Calculated properties

* Li2CuO2 (C2/m): HSE06 calculated direct gap Eg^dir 3.87 eV, ρ_calc 3.99 g/cm^3, signed distance to the hull of all other phases (positive above) 36 meV/atom [experimental value: Li2CuO2 (Immm): density 3.68 g/cm³ (single crystal, X-ray diffraction)]